DFT results

crystal	space group	case	theory	result	expt.
Heusler Co<sub>2</sub>ZrSn	No. 225	-	r2SCAN	density ρ 8.87 g cm⁻³; formation energy with respect to competing phases -40 meV per atom; crystal binding energy relative to isolated atoms 5.00 eV atom⁻¹; DOS at E<sub>F</sub> 0.19 per eV per atom	density 8.99 g/cm³ (AlCu2Mn type, X-ray density)
HfNiBe	No. 62	-	r2SCAN	shear elastic modulus 71.5 GPa; Young modulus 186 GPa	-
Ti<sub>3</sub>O<sub>2</sub>N<sub>2</sub>H	No. 164	-	PBE	density ρ 4.57 g cm⁻³; crystal binding energy relative to isolated atoms 6.31 eV atom⁻¹; DOS at E<sub>F</sub> 0.43 per eV per atom	-
CsNa4Au	I4/mcm	-	r2SCAN	atomic volume 43.4 Å³/atom	-
Mg<sub>2</sub>Co<sub>3</sub>Si	No. 166	-	PBE	heat of formation -0.25 eV atom⁻¹	-
LiVTc<sub>2</sub>O<sub>6</sub>	No. 146	-	r2SCAN+U	atomic volume 10.3 Å³/atom	-
NaBiGe<sub>2</sub>O<sub>6</sub>	No. 148	-	a learned potential, on a structure that the potential relaxed and DFT didn't	MLIP-relaxed volume (no DFT relaxation) 12.74 Å³/atom; E<sub>f</sub> (MLIP energy and geometry, not DFT-relaxed) -1.770 eV atom⁻¹; MLP-predicted formation energy with respect to competing phases for a structure relaxed by the MLP only, without DFT 76 meV per atom	-
Co<sub>3</sub>InC	No. 221	-	PBE	magnetic moment per atom 0.00 μB/atom	-
Ti<sub>3</sub>Nb<sub>2</sub>C	No. 139	-	r2SCAN	magnetic moment per atom 0.00 μB/atom	-
K<sub>2</sub>PtZn	No. 164	-	r2SCAN+rVV10	magnetic moment per atom 0.00 μB/atom	-
Li<sub>3</sub>Co<sub>2</sub>RuO<sub>6</sub>	No. 5	-	r2SCAN+U	density ρ 5.12 g cm⁻³; formation energy with respect to competing phases 5 meV per atom	-
Cs2Zn3Se4	Ibam	-	r2SCAN	heat of formation -1.11 eV atom⁻¹	-
Al<sub>4</sub>TiO<sub>8</sub>	No. 12	-	HSE06	magnetic moment per atom 0.00 μB/atom	-
Cs5I4Br	R-3m	-	HSE06	calculated band gap 5.04 eV	-
As2O3	P1	-	r2SCAN+D4	calculated smallest valence-to-conduction band separation at the same k-point 4.07 eV	As2O3 (monoclinic, P21/c): band gap 4.0 eV
tungsten monocarbide	No. 194	non-spin-polarized	r2SCAN	heat of formation 0.06 eV atom⁻¹	WC (α, P-6m2): formation enthalpy -9.67 kcal/mol (298.15 K)